Computed values

According to ωB97X-D3(BJ), the gas-phase oxidative-addition pathway from Ru(CH2CHCHCH2)(CO)2 + SiH2Cl2 to Ru(CH2CHCHCH2)(SiH2Cl)Cl(CO)2 has a Hirshfeld charge at the Ru center of the product of 0.29 e.

According to ωB97X-D3(BJ), the gas-phase oxidative addition Ru(dmbd)(CO)2 + SiH4 → RuH(SiH3)(dmbd)(CO)2 (dmbd: 2,3-dimethylbutadiene) (remark: the bond is only partly broken in the product) has a Hirshfeld charge at the Ru center of the product of 0.26 e.

At the ωB97X-D3(BJ) level, the gas-phase reaction RuO4 + Si(OH)(CH3)(OSiH3)2 → RuO3(OSi(CH3)(OSiH3)2)(OH) (second reactant: a molecular model of a silanol beside a methyl; surface modeled: a low-k organosilicate) (remark: a species has a lower, rearranged form) shows a Hirshfeld charge at the Ru center of the product of 1.06 e.

At the ωB97X-D3(BJ) level, the gas-phase oxidative addition Ru(PhEt) + SiH2Cl2 → RuH(SiHCl2)(PhEt) (PhEt: ethylbenzene) shows a Hirshfeld charge at the Ru center of the product of 0.16 e.

At the ωB97X-D3(BJ) level, the gas-phase oxidative addition Ru(cymene) + H2O → RuH(cymene)(OH) (cymene: p-cymene) shows a Hirshfeld charge at the Ru center of the product of 0.34 e.

According to ωB97X-D3(BJ), the gas-phase oxidative addition Ru(cod)(CO)2 + NH3 → RuH(NH2)(cod)(CO)2 (cod: 1,5-cyclooctadiene) has a Hirshfeld charge at the Ru center of the product of 0.33 e.

At the ωB97X-D3(BJ) level, the gas-phase addition reaction of RuO4 with SiH2Cl2 giving RuO3(SiH2ClO)Cl (remark: a species has a lower, rearranged form) shows a Hirshfeld charge at the Ru center of the product of 1.02 e and a Hirshfeld charge at the Si center of the product of 0.39 e.

According to ωB97X-D3(BJ), the gas-phase reaction Ru(dmbd)(CO)2 + Si(NH2)(OSiH3)3 → RuH(NHSi(OSiH3)3)(dmbd)(CO)2 (second reactant: a molecular model of an amino group on oxide; surface modeled: silicon oxynitride; dmbd: 2,3-dimethylbutadiene) has a Hirshfeld charge at the Ru center of the product of 0.33 e.

According to ωB97X-D3(BJ), the oxidative addition reaction [Ru(tmm)(CO)2] + NH3 → [RuH(NH2)(tmm)(CO)2] in the gas phase (tmm: trimethylenemethane) (remark: a species has a lower, rearranged form) has a Hirshfeld charge at the Ru center of the product of 0.38 e.

According to ωB97X-D3(BJ), the gas-phase oxidative addition Ru(CO)4 + CH4 → RuH(CH3)(CO)4 has a Hirshfeld charge at the Ru center of the product of 0.24 e.

At the ωB97X-D3(BJ) level, the gas-phase reaction Ru(C2H5)Cp(CO) + Si(OH)3(Si(OH)3) → Ru(Si(OH)3)2(C2H5)Cp(CO) (second reactant: a molecular model of an oxygen vacancy, which is an Si-Si bond; surface modeled: silica) shows a Hirshfeld charge at the Ru center of the product of 0.26 e.

At the ωB97X-D3(BJ) level, the gas-phase oxidative addition Ru(C2H5)Cp(CO) + SiH4 → RuH(C2H5)(SiH3)Cp(CO) (remark: the bond is only partly broken in the product) shows a Hirshfeld charge at the Ru center of the product of 0.31 e.

According to ωB97X-D3(BJ), the gas-phase oxidative addition Ru(dmbd)(CO)2 + H2O → RuH(dmbd)(OH)(CO)2 (dmbd: 2,3-dimethylbutadiene) (remark: a species has a lower, rearranged form) has a Hirshfeld charge at the Ru center of the product of 0.32 e.

At the ωB97X-D3(BJ) level, the gas-phase oxidative addition Ru(tmm)(CO)2 + SiH2Cl2 → Ru(SiH2Cl)(tmm)Cl(CO)2 (tmm: trimethylenemethane) shows a Hirshfeld charge at the Ru center of the product of 0.32 e.

At the ωB97X-D3(BJ) level, the gas-phase addition reaction of RuO4 with Si2H6 giving RuO2(SiH3O)2 shows a Hirshfeld charge at the Ru center of the product of 0.93 e, a Hirshfeld charge on the less positive Si at the reaction site in the product of 0.36 e and a Hirshfeld charge on the more positive Si at the reaction site in the product of 0.39 e.

According to ωB97X-D3(BJ), the gas-phase oxidative-addition pathway from Ru(C6H6) + CH3OH to RuH(C6H6)(CH3O) has a Hirshfeld charge at the Ru center of the product of 0.35 e.

At the ωB97X-D3(BJ) level, the gas-phase oxidative addition Ru(CH2CHCH2)2 + SiH2Cl2 → RuH(CH2CHCH2)2(SiHCl2) shows a Hirshfeld charge at the Ru center of the product of 0.32 e.